Compound  Case  Functional  Remark  Result
wurtzite AlN doped with 8.33% La on the cation sites  (0001) film, -1% biaxial strain, one Al44La4N48 SQS, single-domain  PBEsol  not checked against measurements  elastic constant C11 326 GPa; elastic constant C12 145 GPa; elastic constant C13 111 GPa; elastic constant C33 331 GPa; elastic constant C44 85 GPa
polar orthorhombic (Pca21) Hf0.25Zr0.75O2 with Ce on 3.12% of the cation sites  mechanically free, single Zr24Hf7CeO64 SQS, monodomain, long axis as 1, polarization as 3, sign of P taken from the fluorite reference  HSE06  not checked against measurements  elastic constant C11 353 GPa; elastic constant C22 405 GPa; elastic constant C33 398 GPa; elastic constant C23 132 GPa; elastic constant C13 103 GPa; elastic constant C12 137 GPa
Pca2₁ HfO2 with 6.25% Sr on cation sites, compensated by vacancies on 3.12% of O sites  Hf30Sr2O62 SQS (one configuration), (111) film, in-plane strain 0% biaxial, single domain, long axis labelled 1, polarization axis labelled 3 with its sense taken from the fluorite parent  r2SCAN+rVV10  not checked against measurements  elastic constant C11 367 GPa; elastic constant C22 358 GPa; elastic constant C33 364 GPa; elastic constant C23 118 GPa; elastic constant C13 113 GPa; elastic constant C12 140 GPa
wurtzite AlN with 2.08% Ti on the cation sublattice and 2.08% C on the anion sublattice  zero external stress, random alloy modelled by one Al47TiCN47 SQS, no domain walls  r2SCAN  not checked against measurements  elastic constant C11 401 GPa; elastic constant C12 139 GPa; elastic constant C13 106 GPa; elastic constant C33 373 GPa; elastic constant C44 122 GPa
Pca2₁ HfO2 with 18.8% Lu on cation sites, compensated by vacancies on 4.69% of O sites  mechanically free, single Hf26Lu6O61 SQS, monodomain, long axis as 1, polarization as 3, sign of P taken from the fluorite reference  HSE06  not checked against measurements; the polar phase is strongly distorted; a more distorted form of the stress-free polar phase is lower  elastic constant C11 327 GPa; elastic constant C22 411 GPa; elastic constant C33 400 GPa; elastic constant C23 130 GPa; elastic constant C13 96 GPa; elastic constant C12 126 GPa
wurtzite GaN with Sr on 12.5% of the cation sites and Ti on 12.5% of the cation sites  stress-free, one quasi-random Ga36Sr6Ti6N48 cell, single domain  r2SCAN  not checked against measurements  elastic constant C11 258 GPa; elastic constant C12 123 GPa; elastic constant C13 99 GPa; elastic constant C33 273 GPa; elastic constant C44 69 GPa
AlN (wurtzite), Ca content 4.17% and Ti content 4.17% of cation sites  zero external stress, random alloy modelled by one Al44Ca2Ti2N48 SQS, no domain walls  PBEsol  not checked against measurements  elastic constant C11 346 GPa; elastic constant C12 137 GPa; elastic constant C13 113 GPa; elastic constant C33 307 GPa; elastic constant C44 102 GPa
AlN (wurtzite), Zn content 16.7% and Hf content 16.7% of cation sites  (0001) film, 0% biaxial strain, one Al32Zn8Hf8N48 SQS, single-domain  r2SCAN+rVV10  not checked against measurements  elastic constant C11 321 GPa; elastic constant C12 144 GPa; elastic constant C13 124 GPa; elastic constant C33 266 GPa; elastic constant C44 95 GPa